Calculated properties

1. indium zinc oxide (amorphous, 5 In per 1 Zn), O atom (bonded to 3 In and 1 Zn at 2.14 to 2.22 Å), defect-free, quenched sample 2: r²SCAN (remark: such values missed their lab check; a learned potential made the glass) electric quadrupole coupling constant C_Q of the O-17 nucleus 1.83 MHz, EFG asymmetry parameter η 0.43
2. amorphous Ga-Zn oxide (Ga:Zn = 1:5), O atom (bonded to 1 Ga and 2 Zn; 3.72 Å from the defect) at interstitial H (charge -1; as H on metal; nearest metals Zn at 1.7 Å, Zn at 1.8 Å, Zn at 2.6 Å, Zn at 3.3 Å and Zn at 3.3 Å): HSE06 on r2SCAN geometries (remark: such values missed their lab check; a learned potential made the glass; usually not the lowest form at this charge) electric quadrupole coupling constant C_Q of the O-17 nucleus 4.15 MHz
3. InGaZnO4 in the amorphous phase, O atom (bonded to 1 In, 2 Ga and 1 Zn; to 1 In and 2 Ga without the defect; 2.71 Å from the defect) at an O vacancy holding one H (charge -1; as H on metal; the missing O was bonded to 2 In and 2 Zn; nearest metals Zn at 1.6 Å, Zn at 2.2 Å, In at 2.3 Å, In at 2.6 Å and Zn at 3.1 Å): LAK on r2SCAN geometries (remark: such values missed their lab check; a learned potential made the glass; it may ionize in a larger cell; metals trap two of the electrons, and in HSE06 such forms are almost never as stable as charge +1; includes a lasting rearrangement of the glass) electric quadrupole coupling constant C_Q of the O-17 nucleus 3.46 MHz
4. gallium zinc oxide (amorphous, 1 Ga per 1 Zn), O atom (bonded to 1 Ga and 2 Zn; 3.47 Å from the defect) at an O vacancy holding two H (charge +2; as one H on metal and a hydroxyl; the missing O was bonded to 2 Ga and 1 Zn; nearest metals Ga at 1.7 Å, Ga at 2.1 Å, Zn at 2.2 Å, Zn at 3.3 Å and Zn at 3.5 Å): LAK on r2SCAN geometries (remark: such values missed their lab check; a learned potential made the glass) electric quadrupole coupling constant C_Q of the O-17 nucleus 5.30 MHz
5. amorphous InGaZnO_x (In/Ga/Zn molar ratio 2/2/1), O atom (bonded to 4 In; to 3 In without the defect; 2.59 Å from the defect) at interstitial H (charge -1; as H on metal; nearest metals In at 1.8 Å, In at 2.0 Å, Ga at 2.8 Å, In at 3.1 Å and Zn at 3.2 Å): r²SCAN (remark: such values missed their lab check; a learned potential made the glass; usually not the lowest form at this charge) electric quadrupole coupling constant C_Q of the O-17 nucleus 2.16 MHz, EFG asymmetry parameter η 0.61
6. In2O3 in the amorphous phase, O atom (bonded to 4 In; 3.99 Å from the defect) at an O vacancy (charge 0; the missing O was bonded to 3 In; nearest metals In at 1.5 Å, In at 1.8 Å, In at 3.0 Å, In at 3.6 Å and In at 3.7 Å): HSE06 on r2SCAN geometries (remark: such values missed their lab check; a learned potential made the glass) electric quadrupole coupling constant C_Q of the O-17 nucleus -3.28 MHz
7. amorphous InGaZnO_x (In/Ga/Zn molar ratio 4/2/3), O atom (neighbours Zn at 2.02 Å (which has 5 O), In at 2.09 Å (4 O), In at 2.32 Å (5 O), In at 2.33 Å (5 O); 2.53 Å from the defect) at an O vacancy (charge +2; the missing O was bonded to 1 In, 1 Ga and 1 Zn; nearest metals Zn at 2.1 Å, Ga at 2.4 Å, In at 2.5 Å, In at 3.0 Å and Zn at 3.0 Å): r²SCAN (remark: such values missed their lab check; a learned potential made the glass) electric quadrupole coupling constant C_Q of the O-17 nucleus -3.67 MHz, EFG asymmetry parameter η 0.41
8. amorphous InGaZnO_x (In/Ga/Zn molar ratio 3/1/1), O atom (bonded to 2 In, 1 Ga and 1 Zn; 3.97 Å from the defect) at an O vacancy (charge 0; the missing O was bonded to 1 In and 2 Ga; nearest metals Ga at 1.6 Å, In at 1.7 Å, Ga at 2.4 Å, Zn at 2.6 Å and In at 3.4 Å): HSE06 on r2SCAN geometries (remark: such values missed their lab check; a learned potential made the glass; the sign means little, as η is near 1) electric quadrupole coupling constant C_Q of the O-17 nucleus -3.46 MHz
9. amorphous InGaZnO_x (In/Ga/Zn molar ratio 5/1/3), O atom (bonded to 4 In; 3.28 Å from the defect) at interstitial H (charge -1; as a hydroxyl; nearest metals Zn at 2.6 Å, In at 2.8 Å, In at 2.9 Å, In at 3.1 Å and In at 3.1 Å): r²SCAN (remark: such values missed their lab check; a learned potential made the glass; metals trap two of the electrons, and in HSE06 such forms are almost never as stable as charge +1; includes a lasting rearrangement of the glass) electric quadrupole coupling constant C_Q of the O-17 nucleus 2.02 MHz, EFG asymmetry parameter η 0.86
10. amorphous In-Ga-Zn oxide (In:Ga:Zn = 3:1:2), O atom (bonded to 2 In, 1 Ga and 1 Zn; to 1 In, 1 Ga and 1 Zn without the defect; 2.54 Å from the defect) at an O vacancy holding one H (charge +1; as H on metal; the missing O was bonded to 2 In, 1 Ga and 1 Zn; nearest metals Zn at 1.8 Å, In at 2.0 Å, In at 2.1 Å, Ga at 2.8 Å and Ga at 3.5 Å): LAK on r2SCAN geometries (remark: such values missed their lab check; a learned potential made the glass) electric quadrupole coupling constant C_Q of the O-17 nucleus 3.70 MHz
11. Ga2O3 in the amorphous phase, O atom (bonded to 3 Ga; 3.12 Å from the defect) at an O vacancy (charge +2; the missing O was bonded to 3 Ga; nearest metals Ga at 2.4 Å, Ga at 2.4 Å, Ga at 3.0 Å, Ga at 3.2 Å and Ga at 3.5 Å): LAK on r2SCAN geometries (remark: such values missed their lab check; a learned potential made the glass; includes a lasting rearrangement of the glass) electric quadrupole coupling constant C_Q of the O-17 nucleus 3.48 MHz
12. amorphous In-Ga-Zn oxide (In:Ga:Zn = 1:1:2), O atom (bonded to 1 Ga and 2 Zn; 3.44 Å from the defect) at an O vacancy holding one H (charge -1; as H on metal; the missing O was bonded to 2 Ga and 1 Zn; nearest metals In at 1.8 Å, Zn at 2.1 Å, Ga at 2.7 Å, In at 3.0 Å and Ga at 3.1 Å): LAK on r2SCAN geometries (remark: such values missed their lab check; a learned potential made the glass; it may ionize in a larger cell; metals trap two of the electrons, and in HSE06 such forms are almost never as stable as charge +1) electric quadrupole coupling constant C_Q of the O-17 nucleus 5.26 MHz
13. amorphous InGaZnO_x (In/Ga/Zn molar ratio 2/1/3), O atom (bonded to 2 In and 1 Zn; 2.46 Å from the defect) at an O vacancy holding two H (charge +2; as one H on metal and a hydroxyl; the missing O was bonded to 1 In and 3 Zn; nearest metals Zn at 1.7 Å, Zn at 2.2 Å, Zn at 2.2 Å, In at 2.5 Å and Zn at 3.0 Å): HSE06 on r2SCAN geometries (remark: such values missed their lab check; a learned potential made the glass) electric quadrupole coupling constant C_Q of the O-17 nucleus 5.67 MHz
14. indium gallium oxide (amorphous, 1 In per 1 Ga), O atom (bonded to 2 In and 1 Ga; 3.21 Å from the defect) at an O vacancy (charge 0; the missing O was bonded to 1 In and 2 Ga; nearest metals Ga at 1.4 Å, Ga at 1.6 Å, In at 2.6 Å, In at 3.8 Å and In at 3.9 Å): LAK on r2SCAN geometries (remark: such values missed their lab check; a learned potential made the glass) electric quadrupole coupling constant C_Q of the O-17 nucleus 5.15 MHz
15. amorphous InGaZnO_x (In/Ga/Zn molar ratio 1/1/4), O atom (bonded to 1 Ga and 3 Zn; 3.62 Å from the defect) at interstitial H (charge -1; as a hydroxyl; nearest metals Zn at 2.5 Å, Zn at 2.5 Å, Zn at 2.5 Å, Zn at 2.6 Å and Zn at 3.1 Å): r²SCAN (remark: such values missed their lab check; a learned potential made the glass; metals trap two of the electrons, and in HSE06 such forms are almost never as stable as charge +1) electric quadrupole coupling constant C_Q of the O-17 nucleus 1.95 MHz, EFG asymmetry parameter η 0.56
16. amorphous InGaZnO_x (In/Ga/Zn molar ratio 1/3/2), O atom (bonded to 2 In, 1 Ga and 1 Zn at 1.87 to 2.40 Å), defect-free, quenched sample 3: LAK on r2SCAN geometries (remark: such values missed their lab check; a learned potential made the glass) electric quadrupole coupling constant C_Q of the O-17 nucleus -2.09 MHz
17. indium zinc oxide (amorphous, 1 In per 3 Zn), O atom (bonded to 1 In and 3 Zn; 3.71 Å from the defect) at interstitial H (charge +1; as a hydroxyl; nearest metals Zn at 2.3 Å, In at 2.7 Å, Zn at 2.7 Å, Zn at 2.8 Å and In at 2.8 Å): LAK on r2SCAN geometries (remark: such values missed their lab check; a learned potential made the glass) electric quadrupole coupling constant C_Q of the O-17 nucleus 2.27 MHz
18. indium gallium oxide (amorphous, 3 In per 1 Ga), O atom (bonded to 3 In at 2.12 to 2.17 Å), defect-free, quenched sample 3: r2SCAN with semicore states (remark: such values missed their lab check; a learned potential made the glass) electric quadrupole coupling constant C_Q of the O-17 nucleus 3.58 MHz
19. amorphous InGaZnO_x (In/Ga/Zn molar ratio 1/2/1), O atom (bonded to 2 Ga and 1 Zn; 3.73 Å from the defect) at an O vacancy (charge +2; the missing O was bonded to 2 Ga and 1 Zn; nearest metals Zn at 2.2 Å, Ga at 2.3 Å, Ga at 2.6 Å, Zn at 3.3 Å and Zn at 3.5 Å): HSE06 on r2SCAN geometries (remark: such values missed their lab check; a learned potential made the glass) electric quadrupole coupling constant C_Q of the O-17 nucleus 6.17 MHz
20. amorphous InGaZnO_x (In/Ga/Zn molar ratio 1/3/6), O atom (bonded to 1 Ga and 3 Zn; to 1 In, 1 Ga and 2 Zn without the defect; 3.33 Å from the defect) at interstitial H (charge +1; as a hydroxyl; nearest metals Ga at 2.3 Å, Zn at 2.5 Å, In at 2.6 Å, In at 2.9 Å and Ga at 2.9 Å): LAK on r2SCAN geometries (remark: such values missed their lab check; a learned potential made the glass) electric quadrupole coupling constant C_Q of the O-17 nucleus -2.63 MHz
21. amorphous In-Ga-Zn oxide (In:Ga:Zn = 2:3:1), O atom (bonded to 2 In, 1 Ga and 1 Zn; 3.21 Å from the defect) at an O vacancy holding two H (charge +2; as one H on metal and a hydroxyl; the missing O was bonded to 1 In and 2 Ga; nearest metals Ga at 2.0 Å, In at 2.0 Å, Ga at 2.5 Å, Zn at 3.5 Å and Ga at 3.5 Å): r²SCAN (remark: such values missed their lab check; a learned potential made the glass) electric quadrupole coupling constant C_Q of the O-17 nucleus -2.86 MHz, EFG asymmetry parameter η 0.32
22. amorphous InGaZnO_x (In/Ga/Zn molar ratio 2/1/1), O atom (bonded to 4 In; 3.68 Å from the defect) at an O vacancy (charge 0; the missing O was bonded to 3 In and 1 Ga; nearest metals In at 1.8 Å, Ga at 1.9 Å, In at 2.6 Å, In at 3.4 Å and In at 3.6 Å): HSE06 on r2SCAN geometries (remark: such values missed their lab check; a learned potential made the glass) electric quadrupole coupling constant C_Q of the O-17 nucleus -1.70 MHz
23. gallium zinc oxide (amorphous, 1 Ga per 2 Zn), O atom (bonded to 1 Ga and 2 Zn; to 1 Ga and 3 Zn without the defect; 2.85 Å from the defect) at an O vacancy (charge +2; the missing O was bonded to 1 Ga and 2 Zn; nearest metals Zn at 2.5 Å, Zn at 2.5 Å, Ga at 2.9 Å, Ga at 3.1 Å and Ga at 3.4 Å): LAK on r2SCAN geometries (remark: such values missed their lab check; a learned potential made the glass; includes a lasting rearrangement of the glass) electric quadrupole coupling constant C_Q of the O-17 nucleus 5.77 MHz
24. amorphous Ga-Zn oxide (Ga:Zn = 2:1), O atom (bonded to 2 Ga and 1 Zn; 2.64 Å from the defect) at an O vacancy holding two H (charge 0; as two H on metals; the missing O was bonded to 3 Ga; nearest metals Ga at 1.9 Å, Ga at 2.0 Å, Ga at 2.4 Å, Ga at 3.3 Å and Ga at 3.4 Å): r²SCAN (remark: such values missed their lab check; a learned potential made the glass) electric quadrupole coupling constant C_Q of the O-17 nucleus 5.18 MHz, EFG asymmetry parameter η 0.33
25. indium gallium oxide (amorphous, 1 In per 2 Ga), O atom (bonded to 2 In and 1 Ga; 2.34 Å from the defect) at interstitial H (charge -1; as a hydroxyl; nearest metals In at 2.4 Å, In at 2.7 Å, In at 2.7 Å, In at 2.8 Å and In at 3.0 Å): HSE06 on r2SCAN geometries (remark: such values missed their lab check; a learned potential made the glass; it may ionize in a larger cell; metals trap two of the electrons, and in HSE06 such forms are almost never as stable as charge +1; includes a lasting rearrangement of the glass) electric quadrupole coupling constant C_Q of the O-17 nucleus 6.55 MHz